Computed values

At the HSE06 ΔSCF on r²SCAN geometries level, a random atom in amorphous In-Ga oxide (In:Ga = 3:1) (defect-free) (remark: not checked against measurements; a learned potential made the glass) shows an average In 3d binding energy shift of 16 sites with respect to the In average in the defect-free film of 0.02 eV, an In 3d binding energy minus its mean over In atoms in the defect-free film, lowest of 16 sites of -0.33 eV, an In 3d BE shift vs. the defect-free film's In mean (highest of 16 sites) of 0.37 eV, a 1σ width of the In 3d core-level shift (CLS) distribution for 16 sites of 0.23 eV, a ΔE$_B$(In 3d) relative to the In average in the defect-free film (mean of the 10 sites coordinated to 5 O) of 0.09 eV and a ΔE$_B$(In 3d) relative to the In average in the defect-free film (mean of the 6 sites coordinated to 6 O) of -0.10 eV.

At the HSE06 ΔSCF on r²SCAN+rVV10 geometries level, a surface O atom (bonded to H and 2 La, and to Zr of the adsorbate; donating an H bond to O; level with the adsorbate-free surface's top heavy atom; one of 2 alike) beside the adsorbed product of the step O-H* + ZrCl4 → O-ZrCl3* + HCl on hydroxylated (0001) surface of hexagonal La$_2$O$_3$ with 10.0 OH groups per nm² (coverage 0.83 per nm²) (remark: its lab check passed, but had no case like this; one of several forms of this termination; the surface is metastable, as it has a lower form; the substrate's O line converged slowly; the product may have lower forms; a little less sure, as it converged slowly) shows a XPS chemical shift of O 1s from the substrate component of 2.63 eV.

According to ωB97X-D3(BJ), the gas-phase reaction Ta(CH$_3$)$_2$Cl$_3$ + HCl → Ta(CH$_3$)Cl$_4$ + CH$_4$ has a S(TS) − S(separated reactants) at 298 K and 1 bar on the singlet spin surface of -154.1 J/(mol K) and a ΔE$_{ZPE}$ (singlet TS minus separated reactants) of 3.2 kJ mol⁻¹.

According to r²SCAN molecular dynamics, one impact of a neutral 50 eV Ar atom on Si(100)-2×1 fully covered by H-Si-Si-H dimers (incident along the normal, on a line that passes 0.35 Å from H 1.4 Å above the top and 0.28 Å from Si at the top, slab at 0 K, depths below the host's highest atom, negative above it) (remark: one trajectory, not a mean) has a PE gain (t = 0.8 fs) of 0.00 eV, a PE gain (t = 5 fs) of 0.15 eV, a PE gain (t = 9.2 fs) of 1.18 eV, a PE gain (t = 13.5 fs) of 4.47 eV, a PE gain (t = 18 fs) of 5.53 eV and a PE gain (t = 23.1 fs) of 17.43 eV.